Computed values

[DFT (PBEsol)] Hg₂Zn₃MgO₆ [Pm]: transverse speed of sound in a polycrystal = 1.708 km/s, elastic Debye temperature = 252.7 K
[MACE-MPA-0 (machine-learned potential)] Cs3Rb3Au2Br4 [C2/m]: transverse speed of sound in a polycrystal = 1.146 km/s, elastic Debye temperature = 106.5 K